Q: What does DFT (r2SCAN) give for ScZr$_2$Cu (I4/mmm)?
A: The reflectance at 450 nm is 55 %, the reflectance at 550 nm is 54 %, the reflectance at 633 nm is 59 % and the reflectance at 650 nm is 60 %.

Q: What does DFT (r2SCAN) give for Ti3Nb3Ir2 (R32)?
A: The real part of the dielectric function at 633 nm is -5.8 and the imaginary part of the relative permittivity at 633 nm is 35.

Q: What does DFT (r2SCAN) give for La2Pt4GaSn3 (P-4m2)?
A: The average La Bader charge is 1.66 e, the average Pt Bader charge is -1.31 e, the average Ga Bader charge is 0.39 e and the average Sn Bader charge is 0.51 e.

Q: What does DFT (r2SCAN) give for TaNbWMn (P4mm)?
A: The mean Bader atomic volume of tantalum is 14.9 Å^3, the mean Bader atomic volume of niobium is 14.3 Å^3, the mean Bader atomic volume of tungsten is 18.8 Å^3 and the mean Bader atomic volume of manganese is 14.5 Å^3.

Task: estimate the hybrid DFT (HSE06) result for alpha-Cu$_2$P$_2$O$_7$.
Answer: magnitude of the largest Cu magnetic moment within atomic spheres 0.79 μB

Task: estimate the r2SCAN+rVV10 result for Sc$_6$Bi$_2$Sb$_3$Te (C2/m).
Answer: occupation n_5p per Te atom 4.7 and barycentre of the filled part of the Te 5p band referenced to the Fermi energy -4.19 eV

Q: What does DFT (r2SCAN) give for Ir3Zn7 (C2/m)?
A: The occupation n_5d per Ir atom is 8.6, the barycentre of the filled part of the Ir 5d band referenced to the Fermi energy is -2.71 eV, the occupation n_3d per Zn atom is 10 and the barycentre of the filled part of the Zn 3d band referenced to the Fermi energy is -7.70 eV.

Q: What does r2SCAN shifted to the HSE06 gap + SOC give for Na$_4$CdU$_3$N$_8$ (R$\bar{3}$m)?
A: The index of refraction at 589 nm for light polarized perpendicular to the c-axis is 3.15 and the n$_c$(589 nm) is 2.32.

Q: What does r2SCAN+rVV10 give for SrIn$_3$Bi$_3$ (P2$_1$/m)?
A: The electronic density of states at the Fermi level N(E$_F$) is 0.42 per eV per atom.

Q: What does DFT (r2SCAN) give for TiCrPt$_6$ (P4/mmm)?
A: The average volume per atom is 15.0 Å^3/atom.

Q: What does r2SCAN+rVV10 give for the calcium lead magnesium telluride Ca2PbMgTe4 (No. 10)?
A: The average volume per atom is 31.3 Å^3/atom.

Task: estimate the r2SCAN+U result for Mg$_{14}$CoVO$_{16}$ (P4/mmm).
Answer: size of the V NMR quadrupolar coupling C$_Q$ 1.11 MHz and highest NQR transition frequency for V 0.237 MHz

Q: What does r2SCAN+U give for Li$_2$V$_6$O$_{13}$ (C2/m)?
A: The spectral position of the reflectivity minimum is 520 nm and the reflectance at the dip minimum is 14 %.

Task: estimate the r2SCAN+rVV10 result for C$_{10}$H$_{18}$O$_4$S$_2$ (P2$_1$/c).
Answer: average C Bader charge -0.09 e, average H Bader charge 0.04 e, average O Bader charge -1.36 e and average S Bader charge 2.79 e

Task: estimate the DFT (r2SCAN) result for La$_2$MgIr$_4$Ge$_3$ (P$\bar{4}$m2) (remark: metallic, and in good metals electrons carry most of the heat).
Answer: ratio of bulk to shear moduli (K/G) 3.39, longitudinal wave velocity 4.25 km/s, shear wave velocity 1.96 km/s, Debye sound velocity v$_D$ 2.21 km/s, Θ$_D$ 246 K and amorphous limit of the lattice thermal conductivity 0.64 W/(m·K)

Q: What does DFT (r2SCAN) give for Hf$_2$Ni$_3$Al$_9$ (C2/c)?
A: The bulk resistivity times mean free path along the axis where the product is largest is 41.6 ×10⁻¹⁶ Ω m².

Task: estimate the r2SCAN+rVV10 result for C$_{14}$H$_{14}$N$_4$O$_3$S (P2$_1$).
Answer: average volume per atom 9.3 Å^3/atom

Q: What does DFT (r2SCAN) give for Ca3LaRh2 (C2/m)?
A: The bulk resistivity times mean free path along the axis where the product is largest is 47.7 ×10⁻¹⁶ Ω m².

Task: estimate the DFT (r2SCAN) result for Ba$_4$Ta$_2$O$_9$ (C2/c).
Answer: theoretical band gap 3.98 eV

Q: What does DFT (r2SCAN) give for AgAu$_4$Zn$_5$ (P4/mmm)?
A: The volume-normalised absorption cross-section of a small spherical particle in water over 400–700 nm is 18 μm²/μm³ and the volume-normalised absorption cross-section of a small spherical particle in water over 700–1350 nm is 1.1 μm²/μm³.

Q: What does DFT (r2SCAN) give for VPt$_5$ (Cmmm)?
A: The elastic modulus c$_{11}$ is 353 GPa, the elastic modulus c$_{12}$ is 207 GPa, the elastic modulus c$_{13}$ is 215 GPa, the elastic modulus c$_{22}$ is 353 GPa, the elastic modulus c$_{23}$ is 197 GPa and the elastic modulus c$_{33}$ is 360 GPa.

Task: estimate the DFT (r2SCAN) result for Au$_6$Al$_2$Sn (C2/m).
Answer: theoretical band gap with SOC 0.00 eV

Q: What does DFT (r2SCAN) give for RbNa$_3$Cu$_2$As$_2$ (Pm)?
A: The electron effective mass along b is 0.14 m_e, the m$_e$* at 4° from the ab-plane normal is 0.35 m_e and the electron mass 4° off the a-axis is 0.53 m_e.

Task: estimate the DFT (r2SCAN) result for Cr3Si4 (I4/mmm).
Answer: modulus of rigidity 168 GPa, Young modulus 402 GPa, Poisson ratio 0.20, mass density 5.49 g/cc, B 221 GPa and universal elastic anisotropy index 0.63

Q: What does DFT (r2SCAN) give for Ba$_5$Zn$_2$(BO$_3$)$_4$F$_2$ (C2/c)?
A: The elastic modulus c$_{46}$ is 0.1 GPa.

Q: What does DFT (r2SCAN) give for La$_2$FePdN (P4/mmm)?
A: The modulus of rigidity is 40.0 GPa, the Young modulus is 105 GPa, the Poisson ratio is 0.31, the mass density is 7.44 g/cc, the B is 93.5 GPa and the universal elastic anisotropy index is 1.1.

Q: What does DFT (r2SCAN) give for MgRh$_2$ZnGa$_2$ (P$\bar{3}$m1) (remark: metallic, and in good metals electrons carry most of the heat)?
A: The Wiedemann–Franz electronic thermal conductivity at 300 K is 38 W/(m·K), the ratio of bulk to shear moduli (K/G) is 3.43, the longitudinal wave velocity is 4.76 km/s, the shear wave velocity is 2.18 km/s, the Debye sound velocity v$_D$ is 2.46 km/s, the Θ$_D$ is 301 K and the amorphous limit of the lattice thermal conductivity is 0.86 W/(m·K).

Task: estimate the DFT (r2SCAN) result for Ti2Pt9Sb (P4/mmm).
Answer: size of the Sb NMR quadrupolar coupling C$_Q$ 50.9 MHz and highest NQR transition frequency for Sb 15.3 MHz

Task: estimate the r2SCAN+rVV10 result for La10Bi3Sb3 (P-62m).
Answer: occupation n_5d per La atom 2.2, barycentre of the filled part of the La 5d band referenced to the Fermi energy -1.64 eV, occupation n_4f per La atom 0.1, barycentre of the filled part of the La 4f band referenced to the Fermi energy -1.57 eV, occupation n_6s per Bi atom 1.6 and barycentre of the filled part of the Bi 6s band referenced to the Fermi energy -10.94 eV

Task: estimate the DFT (r2SCAN) result for Sc$_6$Sn$_2$Sb (P$\bar{6}$2m).
Answer: shortest Sc–Sb bond length 2.88 Å and shortest Sc–Sn bond length 2.91 Å

Task: estimate the hybrid DFT (HSE06) result for MgRu$_2$Sb$_2$ (I4/mmm).
Answer: theoretical band gap 0.00 eV

Task: estimate the DFT (r2SCAN) result for Ni2FeAl (I4/mmm).
Answer: electric field gradient V$_{zz}$ at Al 0.31 ×10²¹ V/m², aluminum electric field gradient (EFG) asymmetry parameter 0.00, size of the Al NMR quadrupolar coupling C$_Q$ 1.10 MHz and highest NQR transition frequency for Al 0.330 MHz